Fe substituting for Mg in LiNbO3-type MgTiO3 (R3c) (1 in 8) was studied in HSE06 hybrid DFT (remark: doubtful), where its calculated max. energy gap near EF equals 2.155 eV. Experimentally, undoped MgTiO3 (geikielite, R-3) has a band gap of 3.7 eV. Within HSE06 hybrid DFT, a neutral P vacancy (site 2 of 2) in Ga3Al2P2As3 (Cm) (30-atom cell) is found to have a calculated max. energy gap near EF of 0.857 eV and a calculated HOMO-LUMO energy gap ΔEHL of 0.000 eV. Within HSE06 hybrid DFT, a Rh_Ge center in monoclinic In2Ge2O7 (1 in 8) is found to have a calculated max. energy gap near EF of 2.405 eV, a calculated HOMO-LUMO energy gap ΔEHL of 2.405 eV, a net spin magnetisation per cell of 1 μ_B and a largest atomic spin magnetic moment of 0.545 μ_B. Measurements on undoped In2Ge2O7 (C2/m) find a band gap of 4.43 eV. A V_Y[0] center in BaYF5 (P4/mmm, No. 123) (28-atom cell) was studied in GGA-PBEsol, where its calculated max. energy gap near EF equals 6.678 eV and its calculated HOMO-LUMO energy gap ΔEHL equals 0.000 eV.